| compound | symmetry | method | net magnetic moment μ [μB/atom] |
|---|---|---|---|
| monoclinic CsPt2P2 | C2/m | r2SCAN | 0.00 |
| monoclinic YTa3O9 | P21/m | r2SCAN | 0.00 |
| filled skutterudite SrRu4Sb12 | - | r2SCAN | 0.00 |
| ilmenite cobalt titanate | - | r2SCAN | 0.00 |
| cubic RbAlO2 (rubidium aluminate) | Fd-3m | r²SCAN+rVV10 | 0.00 |
| cubic Ti2ReRh | Fm-3m | r2SCAN | 0.00 |
| Cu2ZnGeTe2S2 | Fmm2 | r²SCAN+rVV10 | 0.00 |
| X2-scandium oxyorthosilicate | - | r²SCAN0 | 0.00 |